{"formula": "SiO2(101) (α-cristobalite, 4.9 single silanols/nm²)", "case": "band of the O-H stretch of OH bonded to Hf and Si (one mode per cell) at the reacting site before the step Hf-O-H* + TiCl4 → Hf-O-TiCl3* + HCl (earlier: HfCl4 binds at O-H and loses Cl as HCl, then H2O replaces the grafted group's Cl with OH, releasing HCl (three times)), 1.6 nm² per periodic cell", "xc": "GGA-PBEsol", "remark": "not checked against measurements; rough, from few k-points", "IR intensity per cell summed over both in-plane directions [km/mol]": 170}